Simulation summary

r2SCAN with semicore states gives an O atom (bonded to 1 Ga and 3 Zn at 1.85 to 2.27 Å) in amorphous InGaZnO4 (cooled at 3 K/ps) (defect-free, quenched sample 7) (remark: such values missed their lab check; a learned potential made the glass) a ¹⁷O C_Q of 1.94 MHz.

HSE06 on r2SCAN geometries gives an O atom (bonded to 2 Ga and 2 Zn; 3.52 Å from the defect) at interstitial H (charge -1; as a hydroxyl; nearest metals Zn at 2.5 Å, Zn at 2.6 Å, Zn at 2.7 Å, Ga at 2.8 Å and Ga at 2.8 Å) in amorphous In-Ga-Zn oxide (In:Ga:Zn = 1:3:6) (remark: such values missed their lab check; a learned potential made the glass; metals trap two of the electrons, and in HSE06 such forms are almost never as stable as charge +1) a ¹⁷O C_Q of 2.95 MHz.

HSE06 on r2SCAN geometries gives an O atom (bonded to 1 In and 2 Ga; 2.70 Å from the defect) at an O vacancy (charge 0; the missing O was bonded to 2 In and 2 Ga; nearest metals In at 1.9 Å, Ga at 2.2 Å, In at 2.3 Å, Ga at 2.4 Å and In at 2.9 Å) in non-crystalline In–Ga–Zn oxide with [In]:[Ga]:[Zn] = 3:2:1 (remark: such values missed their lab check; a learned potential made the glass; the sign means little, as η is near 1) a ¹⁷O C_Q of 5.02 MHz.

LAK on r2SCAN geometries gives an O atom (bonded to 2 In and 2 Zn; 2.77 Å from the defect) at interstitial H (charge -1; as H on metal; nearest metals Zn at 1.6 Å, In at 2.1 Å, In at 3.1 Å, In at 3.6 Å and Zn at 3.6 Å) in amorphous In-Zn oxide (In:Zn = 2:1) (remark: such values missed their lab check; a learned potential made the glass; usually not the lowest form at this charge; the sign means little, as η is near 1) a ¹⁷O C_Q of 1.15 MHz.

HSE06 on r2SCAN geometries predicts that an O atom (bonded to 1 In and 2 Ga; 2.85 Å from the defect) at an O vacancy holding two H (charge 0; as two H on metals; the missing O was bonded to 2 In and 1 Ga; nearest metals In at 1.8 Å, Ga at 1.8 Å, In at 2.3 Å, Ga at 3.1 Å and Ga at 3.2 Å) in non-crystalline In–Ga–Zn oxide with [In]:[Ga]:[Zn] = 1:3:2 (remark: such values missed their lab check; a learned potential made the glass) has a ¹⁷O C_Q of 5.02 MHz.

r2SCAN gives an O atom (bonded to 3 In at 2.01 to 2.09 Å) in amorphous In2O3 (defect-free, quenched sample 3) (remark: such values missed their lab check; a learned potential made the glass) a ¹⁷O C_Q of 4.79 MHz and a ηQ of 0.24.

HSE06 on r2SCAN geometries predicts that an O atom (bonded to 3 In and 1 Zn; 3.09 Å from the defect) at an O vacancy holding two H (charge +2; as one H on metal and a hydroxyl; the missing O was bonded to 2 In and 2 Zn; nearest metals In at 2.0 Å, Zn at 2.2 Å, In at 2.4 Å, Zn at 2.7 Å and Zn at 3.1 Å) in amorphous In-Ga-Zn oxide (In:Ga:Zn = 3:1:1) (remark: such values missed their lab check; a learned potential made the glass) has a ¹⁷O C_Q of 3.42 MHz.

HSE06 on r2SCAN geometries predicts that an O atom (bonded to 3 In; 3.62 Å from the defect) at interstitial H (charge +1; as a hydroxyl; nearest metals In at 2.5 Å, In at 2.7 Å, Ga at 2.7 Å, In at 2.8 Å and In at 2.9 Å) in non-crystalline In–Ga–Zn oxide with [In]:[Ga]:[Zn] = 10:1:1 (remark: such values missed their lab check; a learned potential made the glass; includes a lasting rearrangement of the glass) has a ¹⁷O C_Q of 3.86 MHz.

HSE06 on r2SCAN geometries gives an O atom (bonded to 1 In and 3 Zn; 3.72 Å from the defect) at interstitial H (charge -1; as H on metal; nearest metals Zn at 1.7 Å, In at 1.9 Å, Zn at 2.6 Å, Zn at 2.8 Å and Zn at 3.2 Å) in indium zinc oxide (amorphous, 1 In per 3 Zn) (remark: such values missed their lab check; a learned potential made the glass; usually not the lowest form at this charge) a ¹⁷O C_Q of -2.62 MHz.

r2SCAN gives an O atom (bonded to 2 In and 2 Zn; to 2 In and 1 Zn without the defect; 3.46 Å from the defect) at an O vacancy holding one H (charge -1; as H on metal; the missing O was bonded to 1 In, 1 Ga and 2 Zn; nearest metals Zn at 1.6 Å, In at 1.6 Å, Zn at 2.1 Å, Zn at 2.4 Å and Ga at 2.9 Å) in amorphous In-Ga-Zn oxide (In:Ga:Zn = 1:1:4) (remark: such values missed their lab check; a learned potential made the glass; it may ionize in a larger cell; metals trap two of the electrons, and in HSE06 such forms are almost never as stable as charge +1; the sign means little, as η is near 1) a ¹⁷O C_Q of 1.42 MHz and a ηQ of 0.95.

r2SCAN with semicore states gives an O atom (bonded to 3 Ga at 1.87 to 1.94 Å) in indium gallium oxide (amorphous, 1 In per 2 Ga) (defect-free, quenched sample 2) (remark: such values missed their lab check; a learned potential made the glass) a ¹⁷O C_Q of 4.89 MHz.

HSE06 on r2SCAN geometries predicts that an O atom (bonded to 2 In and 1 Ga; 3.25 Å from the defect) at an O vacancy (charge 0; the missing O was bonded to 3 In; nearest metals In at 1.8 Å, In at 2.2 Å, In at 2.3 Å, In at 2.8 Å and Ga at 3.8 Å) in indium gallium oxide (amorphous, 3 In per 1 Ga) (remark: such values missed their lab check; a learned potential made the glass) has a ¹⁷O C_Q of 5.86 MHz.